{"formula": "Ag8Si3GeS12", "sg": "P1", "xc": "DFT-r2SCAN", "remark": "doubtful: the cell and its end members may not have kept one structure", "mixing energy relative to Ag2SiS3 and Ag2GeS3 in the P21/c structure [meV atom⁻¹]": 0.564}